Simulation summary

When La substituting for Sr (site 1 of 2) in Sr2IrZn (R3m) (1 in 14) is calculated with HSE06, the average DOS within approximately ±0.4 eV of the Fermi level is 0.511 states/eV per atom. We ran r²SCAN+rVV10 on Co(Ir) (8-fold site) in tetragonal Ir₂PtNiAl₄ intermetallic (P4mm, No. 99) (on 1 of 8 sublattice sites) and found that its average DOS within approximately ±0.4 eV of the Fermi level is 0.292 states/eV per atom. We ran r²SCAN on neutral Oᵢ in rhombohedral ScBiRu₂O₆ (scandium bismuth ruthenium oxide) (R3, No. 146) (30-atom host supercell) (remark: doubtful: the average over energy may be far from the value at the Fermi level itself, and can even change the other way) and found that its average DOS within approximately ±0.4 eV of the Fermi level is 0.606 states/eV per atom. We ran r²SCAN+SOC on In substituting for Pd (site 1 of 3) in Ca2Pd4AgSb3 (P-4m2) (25% In) and found that its average DOS within approximately ±0.4 eV of the Fermi level is 0.328 states/eV per atom. When MnFeCo2As2 (Pmc21) is calculated with PBEsol, the average DOS within approximately ±0.4 eV of the Fermi level is 0.679 states/eV per atom, the spin polarization around the Fermi energy is -43.53 % and the maximum atom-resolved spin moment is 2.913 μB. When S substituting for O in Ra2LaMoO6 (I4/mmm) (1 in 18) is calculated with OFR2, the average DOS within approximately ±0.4 eV of the Fermi level is 0.413 states/eV per atom. We ran PBEsol on Cd(Ga) in cubic Ir₂ZnGa intermetallic (Fm3̄m, No. 225) (on 1 of 8 sublattice sites) and found that its average DOS within approximately ±0.4 eV of the Fermi level is 0.361 states/eV per atom. We ran vdW-DF-cx on a neutral La interstitial in La3Pt2Zn4 (C2/m) (27-atom cell) and found that its average DOS within approximately ±0.4 eV of the Fermi level is 0.732 states/eV per atom. When monoclinic Zr₃TaSe₇Te (Cm, No. 8) is calculated with MS-B86bl, the average DOS within approximately ±0.4 eV of the Fermi level is 0.324 states/eV per atom. We ran r²SCAN+D3(BJ)-ATM on F(O) (next to 1 Nb and 2 Ru) in tetragonal RuNbO₄ (ruthenium niobium oxide) (P4̄2₁m, No. 113) (on 1 of 16 sublattice sites) and found that its average DOS within approximately ±0.4 eV of the Fermi level is 0.334 states/eV per atom. When neutral V(K) (3-fold site) in trigonal ordered Cs₁.₅Rb₀.₅KBi (P3m1, No. 156) (32-atom host supercell) is calculated with PBEsol, the average DOS within approximately ±0.4 eV of the Fermi level is 1.050 states/eV per atom. When neutral Ti(Ru) in tetragonal TiRuRhZn intermetallic (P4mm, No. 99) (32-atom host supercell) is calculated with r²SCAN+D3(BJ), the average DOS within approximately ±0.4 eV of the Fermi level is 0.415 states/eV per atom. We ran AM05 on tetragonal CoSn₂ intermetallic (I4/mcm, No. 140) and found that its average DOS within approximately ±0.4 eV of the Fermi level is 0.556 states/eV per atom. When hexagonal MgCu₆Al intermetallic (P6̄m2, No. 187) is calculated with rev-vdW-DF2, the average DOS within approximately ±0.4 eV of the Fermi level is 0.289 states/eV per atom. When neutral Hᵢ in monoclinic BaSbAs₂ (C2/m, No. 12) (32-atom host supercell) is calculated with mBEEF, the average DOS within approximately ±0.4 eV of the Fermi level is 0.232 states/eV per atom. When Au(Sb) in rhombohedral Sb (R3̄m, No. 166) (1.85% Au doping) is calculated with PBEsol, the average DOS within approximately ±0.4 eV of the Fermi level is 0.306 states/eV per atom.